{"compound": "3R-MoS2", "system": "+1.6% uniaxial strain along [11-20]", "method": "HSE06", "computed minimum direct band gap [eV]": 2.166}
{"compound": "tetragonal WSi2", "system": "-3% uniaxial strain along [100]", "method": "PBE+SOC", "electronic density of states near the Fermi level (within about 0.2 eV) [states/eV per atom]": 0.113}
{"compound": "LuCuNBr", "space_group": "P3m1", "method": "r2SCAN", "computed minimum direct band gap [eV]": 2.255}
{"compound": "orthorhombic SrSnO3", "space_group": "Pnma", "method": "PBE+D3(BJ)", "remark": "doubtful: it includes the strain energy of another functional's geometry", "total energy with respect to the Pm-3m structure [meV per atom]": -57.48}
{"compound": "AlBP2", "space_group": "P-6m2", "method": "PBEsol+D3(BJ)", "computed bandgap [eV]": 0.00}
{"compound": "InGaAl2N4", "space_group": "Pm", "system": "+2.4% biaxial strain in the (010) plane, other dimensions held", "method": "HSE06@PBE", "computed bandgap [eV]": 2.47}
{"compound": "GaS", "system": "nanosheet", "method": "LAK", "computed minimum direct band gap [eV]": 3.399}
{"compound": "HfZrTiSiO8", "space_group": "P2", "method": "PBEsol", "cell volume per atom [Å³ per atom]": 11.9}